Calculated properties

1. oxygen vacancy near the a-SiO₂/a-InGaZnO₄ interface, 1.6 Å into the amorphous SiO2 from interface 1, total charge +1, reaction: H in the O vacancy → the vacancy + H on a nearby anion: r2SCAN + harmonic transition-state theory (remark: one path at one site in one model; may include a change elsewhere in the stack; only H's modes are counted; no tunnelling; not checked against measurements) forward kinetic isotope effect, k_H/k_D, at 125 °C 1.8, forward kinetic isotope effect, k_H/k_D, at 400 °C 1.5, k_H/k_D for the reverse reaction at 125 °C 3.9, k_H/k_D for the reverse reaction at 400 °C 2.4
2. an O vacancy near the interface of HfO2/SiO2 on Si0.75Ge0.25(001) strained to Si, 0.3 Å into the Si0.75Ge0.25 from interface 1, the upper (001) face of Si0.75Ge0.25 against SiO2, total charge 0, reaction: among the atoms of Si-Si + HCl, a step that breaks Si-Si and O-H and forms Si-H and Si-H: r2SCAN + harmonic transition-state theory (remark: one path at one site in one model; a more direct path may be much lower; only H's modes are counted; no tunnelling; not checked against measurements) forward kinetic isotope effect, k_H/k_D, at 125 °C 3.5, forward kinetic isotope effect, k_H/k_D, at 400 °C 2.1
3. O vacancy near the Al₂O₃/Ga-terminated GaAs(001) interface, 5.8 Å into the amorphous Al2O3 from interface 1, the upper cation-terminated (001) face of GaAs against Al2O3, total charge +1, reaction: H in the O vacancy → the vacancy + H on a nearby anion: r2SCAN + harmonic transition-state theory (remark: one path at one site in one model; an end point may not be fully relaxed; only H's modes are counted; no tunnelling; not checked against measurements) forward kinetic isotope effect, k_H/k_D, at 125 °C 1.6, forward kinetic isotope effect, k_H/k_D, at 400 °C 1.5, k_H/k_D for the reverse reaction at 125 °C 4.6, k_H/k_D for the reverse reaction at 400 °C 2.7
4. oxygen vacancy near the a-HfO₂/a-In₂O₃ interface, 0.7 Å into the amorphous HfO2 from interface 2, total charge +1, reaction: H in the O vacancy → the vacancy + H on a nearby anion: r2SCAN + harmonic transition-state theory (remark: one path at one site in one model; may include a change elsewhere in the stack; only H's modes are counted; no tunnelling; not checked against measurements) forward kinetic isotope effect, k_H/k_D, at 125 °C 2.0, forward kinetic isotope effect, k_H/k_D, at 400 °C 1.6
5. threefold-coordinated Ga atom with one dangling bond and three N neighbours, near the interface between Si₃N₄ and the polar faces of Al₀.₂₅Ga₀.₇₅N, 0.6 Å into the Al0.25Ga0.75N from interface 1, the metal face, (0001), of Al0.25Ga0.75N against Si3N4, total charge 0, reaction: Ga-H + H′2 → Ga-H′ + HH′: r2SCAN + harmonic transition-state theory (remark: one path at one site in one model; the bonds that change differ from those named; only H's modes are counted; no tunnelling; not checked against measurements) forward kinetic isotope effect, k_H/k_D, at 125 °C 1.1, forward kinetic isotope effect, k_H/k_D, at 400 °C 1.2, k_H/k_D for the reverse reaction at 125 °C 1.1, k_H/k_D for the reverse reaction at 400 °C 1.2
6. oxygen vacancy near the a-La₂O₃/a-SiO₂ interface, 3.1 Å into the amorphous La2O3 from interface 1, total charge +1, reaction: H in the O vacancy → the vacancy + H on a nearby anion: r2SCAN + harmonic transition-state theory (remark: one path at one site in one model; a lower spin state wasn't relaxed; only H's modes are counted; no tunnelling; not checked against measurements) forward kinetic isotope effect, k_H/k_D, at 125 °C 1.4, forward kinetic isotope effect, k_H/k_D, at 400 °C 1.4
7. threefold-coordinated C atom with one dangling bond and three Si neighbours, near the interface between SiO₂ and the polar (0001) and (000-1) faces of 4H-SiC (model no. 3), 0.8 Å into the 4H-SiC from interface 2, the C face, (000-1), of 4H-SiC against SiO2, total charge 0, reaction: C• + H2 → C-H + H: r2SCAN + harmonic transition-state theory (remark: one path at one site in one model; only H's modes are counted; no tunnelling; the same calculation in HSE06 missed its lab check) forward kinetic isotope effect, k_H/k_D, at 125 °C 4.1, forward kinetic isotope effect, k_H/k_D, at 400 °C 2.8, k_H/k_D for the reverse reaction at 125 °C 2.5, k_H/k_D for the reverse reaction at 400 °C 2.0
8. SiO2 on Si0.5Ge0.5(001) strained to Si, Si dangling bond (backed by two Si and one Ge, a centre of the Pb family) near the interface, 0.9 Å into the Si0.5Ge0.5 from interface 1, total charge +1, reaction: Si-H + H in a bond of the channel → bare Si + H2: r2SCAN + harmonic transition-state theory (remark: one path at one site in one model; only H's modes are counted, with one too many at the saddle; no tunnelling; the same calculation in HSE06 missed its lab check) forward kinetic isotope effect, k_H/k_D, at 125 °C 1.6, forward kinetic isotope effect, k_H/k_D, at 400 °C 1.3, k_H/k_D for the reverse reaction at 125 °C 2.1, k_H/k_D for the reverse reaction at 400 °C 1.7
9. V_O near the orthorhombic Hf₀.₅Zr₀.₅O₂(100)/amorphous Al₂O₃ interface, 0.7 Å into the amorphous Al2O3 from interface 1, total charge +1, reaction: H in the O vacancy → the vacancy + H on a nearby anion: r2SCAN + harmonic transition-state theory (remark: one path at one site in one model; only H's modes are counted; no tunnelling; not checked against measurements) forward kinetic isotope effect, k_H/k_D, at 125 °C 1.7, forward kinetic isotope effect, k_H/k_D, at 400 °C 1.5, k_H/k_D for the reverse reaction at 125 °C 3.0, k_H/k_D for the reverse reaction at 400 °C 2.0
10. Si dangling bond backed by two O and one Si near the SiO₂/Si(111) interface, 1.4 Å into the amorphous SiO2 from interface 1, total charge 0, reaction: Si• + NH3 → Si-NH2 + H: r2SCAN + harmonic transition-state theory (remark: one path at one site in one model; the released atom ends up bonded, not free; an end point may not be fully relaxed; more than one step, with one saddle converged; only H's modes are counted, with one too many at the saddle; no tunnelling; not checked against measurements) forward kinetic isotope effect, k_H/k_D, at 125 °C 1.0, forward kinetic isotope effect, k_H/k_D, at 400 °C 1.0
11. dangling bond on an N atom bonded to two Si and one Ga, near Si₃N₄/polar-GaN interfaces, 1.5 Å into the amorphous Si3N4 from interface 1, the Ga face, (0001), of GaN against Si3N4, total charge 0, reaction: N-H → bare N + H on a nearby anion: r2SCAN + harmonic transition-state theory (remark: one path at one site in one model; only H's modes are counted; no tunnelling; not checked against measurements) forward kinetic isotope effect, k_H/k_D, at 125 °C 3.6, forward kinetic isotope effect, k_H/k_D, at 400 °C 2.2, k_H/k_D for the reverse reaction at 125 °C 3.5, k_H/k_D for the reverse reaction at 400 °C 2.3
12. ordinary Hf–O bond in the vicinity of the interface of amorphous HfO₂ on amorphous In₃GaZn₂O₈, 1.7 Å into the amorphous HfO2 from interface 1, total charge 0, reaction: among the atoms of Hf-O + H2, a step that breaks Zn-O and H-H and forms In-H, Zn-O and O-H: r2SCAN + harmonic transition-state theory (remark: one path at one site in one model; a more direct path may be much lower; only H's modes are counted; no tunnelling; not checked against measurements) forward kinetic isotope effect, k_H/k_D, at 125 °C 2.1, forward kinetic isotope effect, k_H/k_D, at 400 °C 1.9, k_H/k_D for the reverse reaction at 125 °C 2.4, k_H/k_D for the reverse reaction at 400 °C 1.8